DFT results

r2SCAN run on RhZr5 in P4/mmm finished: computed energy band gap = 0.0 eV